Computed values

Crystal & System & Method & Remark & Result \\
\hline
amorphous HfO$_{2}$ with 6.7 F/nm² & ligand transfer F* + Si(CH3)4 → CH3* + SiF(CH3)3, which hands CH3 to a top Hf atom (originally bonded to 5 F and 1 O), 1.19 nm² cell & RPBE//r²SCAN+rVV10 & r2SCAN+rVV10 missed its lab check on barriers; one patch of a glass that a learned potential made; the surface is metastable, as it has a lower form & activation energy E$_{a}$, referenced to the adsorbed state 2.07 eV; transition-state energy relative to the separated reactants 2.35 eV; reverse barrier height referenced to the adsorbed products 1.04 eV; overall barrier including desorption (largest rise from any state to a later one) 2.35 eV \\
dried non-crystalline SiO$_{2}$ featuring exposed, strained Si sites and free OH groups at an areal density of 1.4 nm⁻² & reaction SnCl4 → SnCl3* + Cl* (opening one of the surface's Si-O bonds), 1.45 nm² cell & ωB97M-V//r²SCAN+rVV10 & r2SCAN+rVV10 missed its lab check on barriers; an unconfirmed saddle; one patch of a glass that a learned potential made; the slab has a lower form & activation energy E$_{a}$ referenced to the adsorbed state 0.60 eV; transition-state energy relative to the separated reactants -0.30 eV \\